Simulation summary

1. bare (111) face of copper, reaction Hf(NEtMe)4 → C12H31HfN4* + H* (by C-H scission; Hf(NEtMe)4 = tetrakis(ethylmethylamido)hafnium) at a full inhibitor layer of 3-hexyne (bound by hexyne → C6H9* + ½ H2; 2.7 per nm²), supercell area 1.48 nm², p_gas = 10 Pa: transition-state theory on r2SCAN+rVV10 (remark: not checked against measurements; an unconfirmed saddle; the inhibitors move aside, over an unknown barrier; with estimated vibrations) activation energy for reaction out of the adsorbed state from the Arrhenius equation at 250 °C 1.41 eV, log10 of the pre-exponential factor for the reaction from the adsorbed state in s⁻¹ at 250 °C 12.4, log10 k_fwd (k_fwd in s⁻¹, adsorbed reactant) at 250 °C -1.2, log10 of the reactive sticking coefficient at 250 °C -14.9